[PET-MAD-S 1.6 (machine-learned potential)] Ti8PbO9 (R3m), two dopants in close proximity: defect–defect interaction energy (negative if attractive) = -0.178 eV
[optPBE-vdW] TaMo11Ir4 (Immm), two dopants in close proximity (remark: doubtful: it includes the strain energy of another functional's geometry): defect–defect interaction energy (negative if attractive) = 0.165 eV
[HSE06] CdIn5Al2Sb8 (C2), close pair (remark: doubtful: it includes the strain energy of another functional's geometry): defect–defect interaction energy (negative if attractive) = 0.020 eV
[r2SCAN+rVV10] As14Au2Te19 (P1), mid pair (remark: doubtful: the cells may differ in a second way, such as a distortion that only some of them made, so their differences needn't come from the stated change): defect–defect interaction energy (negative if attractive) = -0.433 eV
[LDA] ZnIn6P5As2 (C2), close pair (remark: doubtful: it includes the strain energy of another functional's geometry): defect–defect interaction energy (negative if attractive) = 0.115 eV
[PBEsol] Ga9Al6P3As10Te2 (P1), far configuration (remark: doubtful: the reference from which the result counts may be unsound): defect–defect interaction energy (negative if attractive) = 0.020 eV
[PET-MAD-S 1.6 (machine-learned potential)] CuPd7Ag10 (P1), far configuration: defect–defect interaction energy (negative if attractive) = 0.059 eV
[HSE06] Sn3InGe11C3 (P1), two dopants in close proximity (remark: doubtful: it includes the strain energy of another functional's geometry): defect–defect interaction energy (negative if attractive) = -0.359 eV
[r2SCAN+D3(BJ)] VIn7Se8 (P-6m2), two dopants in close proximity (remark: doubtful): defect–defect interaction energy (negative if attractive) = 1.302 eV
[MACE-MPA-0 (machine-learned potential)] U2SiGeO7N (P1), two dopants in close proximity: defect–defect interaction energy (negative if attractive) = 0.231 eV
[LDA] Ga3Al2B10P15 (P1), far configuration (remark: doubtful: it includes the strain energy of another functional's geometry): defect–defect interaction energy (negative if attractive) = -0.045 eV
[PET-OMAD-S (machine-learned potential)] Y9AgPd5Cu3 (Cm), close pair (remark: doubtful: the cells may differ in a second way, such as a distortion that only some of them made, so their differences needn't come from the stated change): defect–defect interaction energy (negative if attractive) = -0.025 eV